{"compound": "(110)-oriented MgF2 surface", "system": "ligand transfer F* + Sn(acac)2 → acac* + SnF(acac), which hands acac to a top Mg atom (originally bonded to 5 F), 1.58 nm² slab cell", "method": "r2SCAN+rVV10", "bond distance of the new O–Mg bond in the final state [angstrom]": 1.94}